Calculated properties

scalar-relativistic r²SCAN predicts that a free pair of neutral ruthenium atoms (lowest electronic state found, spin-unrestricted) has a net number of unpaired spins (1.4 Å apart) of 0.00, a net number of unpaired spins (1.5 Å apart) of 0.00, a net number of unpaired spins (1.6 Å apart) of 0.00, a net number of unpaired spins (1.8 Å apart) of 0.00 and a net number of unpaired spins (2 Å apart) of 4.

DD-PBE0 on HSE06 geometries predicts that Al on Zn's site next to a vacancy of In in InGaZnO4 [P2/m] (Ga and Zn ordered in rows, charge -1, spin 1/2, on the In site with 6 O at a mean 2.19 Å, about Cs symmetry, nucleus: O with 1 Zn at 2.02 Å and 2 In at 2.22 to 2.23 Å, with the most spin) has an isotropic ¹⁷O hyperfine coupling a of -50.6 MHz, an axial ¹⁷O hyperfine coupling b (A∥ = a + 2b) of -133 MHz, a quadrupole coupling eQVzz/h of ¹⁷O of -14.6 MHz and a net spin on the atom (in its Voronoi cell) of 0.928 electrons.

r2SCAN predicts that an O atom (bonded to 1 In, 1 Ga and 1 Zn; 2.28 Å from the defect) at interstitial H (charge -1; as a hydroxyl; nearest metals Zn at 2.5 Å, In at 2.6 Å, Zn at 2.6 Å, Zn at 2.9 Å and Zn at 3.0 Å) in amorphous In-Ga-Zn oxide (In:Ga:Zn = 1:1:2) (remark: not checked against measurements; a learned potential made the glass; it may ionize in a larger cell; metals trap two of the electrons, and in HSE06 such forms are almost never as stable as charge +1; includes a lasting rearrangement of the glass; without the cell's charged background, about 0.2 eV higher per unit of positive charge; with the core hole its sign may differ) has an initial-state O 1s binding-energy shift (relative to its element's mean in the defect-free film) of -0.39 eV and an initial-state O 1s binding-energy shift (relative to the same atom without the defect) of -0.17 eV.

ωB97M-V/SMD//B3LYP-D4 gives the first intermediate on the reaction profile for Ga-O bond breaking in water with H$_3$PO$_4$ as the etchant (Ga$_2$O$_3$ represented by the GaF$_2$(H$_2$O)-OGa(OH)$_2$(H$_2$O) cluster) (3 further explicit waters, etchant at 1 mol/L, a path on which the metal first binds the new group; at this point: with the bond whole and a new group other than water on the metal) a Ga-O Wiberg bond order (bond to the leaving group) of 0.44, an intrinsic atomic orbital charge on the central Ga of 1.38 e and an intrinsic atomic orbital charge on the leaving O of -0.81 e.

DD-PBE0 gives an O vacancy binding two H atoms in amorphous Ga-Zn-O (Ga:Zn = 1:1) (mean over sites) (remark: a learned potential made the glass; not checked against measurements) a lowest single-hop barrier (charge 0, H moves among the metals) of 1.05 eV, a lowest single-hop barrier (charge 0, from two H on metals to H2) of 1.51 eV and a lowest single-hop barrier (charge 0, from two H on metals to one H on metal and a hydroxyl) of 1.63 eV.

r²SCAN with HSE06 band edges gives Na in an interstitial position in alpha-tellurium dioxide (in the growth that favours it most, with chemical potentials relative to the elements of -2.63 eV for Na) (remark: a lower state may be missing; not checked against measurements) a formation energy with Fermi level at valence band top (charge +1) of -0.46 eV and a formation energy with Fermi level in mid gap of 1.63 eV.

rev-vdW-DF2 predicts that the reaction Rh(cod)(Cp)* → Rh(cyclo[CH2CH2CHCHCH2CHCHCH])(Cp)* + H* on Rh(211) (cod: 1,5-cyclooctadiene) has a C-H distance in the transition state (breaking bond) of 1.50 Å, a magnitude of the transition state's imaginary frequency (rigid slab) of 913 cm-1, a net Bader charge on the adsorbate in the transition state of -0.19 e and a zero-point correction to the forward barrier of -0.15 eV.

r²SCAN+rVV10//rev-vdW-DF2 predicts that the reaction CHNH* → CNH* + H* on Si-terminated Mo3Si(110) (remark: the same calculation in rev-vdW-DF2 missed its lab check) has an activation barrier from the adsorbed reactant of 1.20 eV.

detailed balance with unit sticking on r²SCAN+rVV10//rev-vdW-DF2 predicts that CH$_3$CH$_2$CH$_2$CH$_3$* on mixed Ru/Si-terminated RuSi(110) (CsCl structure) (remark: the same calculation in rev-vdW-DF2 missed its lab check on binding energies) has a log10 of the desorption rate constant in s⁻¹ (200 °C) of 10.2, a log10 of the desorption rate constant in s⁻¹ (300 °C) of 11.2 and a log10 of the desorption rate constant in s⁻¹ (400 °C) of 11.8.

HSE06 gives (Al, Ta)-codoped t-ZrO$_2$ (P42/nmc) with dopants on 3.12% and 3.12% of cation sites, respectively (stress-free, one quasi-random Zr30AlTaO64 cell) (remark: not checked against measurements) a shortest edge of the pseudocubic cell of 5.068 Å, a middle edge of the pseudocubic cell of 5.069 Å and a longest edge of the pseudocubic cell of 5.230 Å.

ωB97M-V without VV10//ωB97X-D3(BJ) gives gaseous CrO2(OH)2 (name: dihydroxodioxochromium) (remark: not checked against measurements) a mean static electronic polarizability of 7.25 Å³.

HSE06 + transition-state theory with a kT/h prefactor predicts that an N dangling bond (backed by three Ga) near the interface of SiO$_2$ on the polar faces of GaN (0.8 Å into the GaN from interface 2, the N face, (000-1), of GaN against SiO2, total charge 0, reaction: N• + H2 → N-H + H) (remark: one path at one site in one model; a higher saddle may be missing; not checked against measurements) has a log10 of the zero-point-corrected forward rate per second (at 125 °C) of 3.9, a log10 of the zero-point-corrected forward rate per second (at 400 °C) of 7.8, a log10 of the zero-point-corrected reverse rate per second (at 125 °C) of -1.7 and a log10 of the zero-point-corrected reverse rate per second (at 400 °C) of 4.5.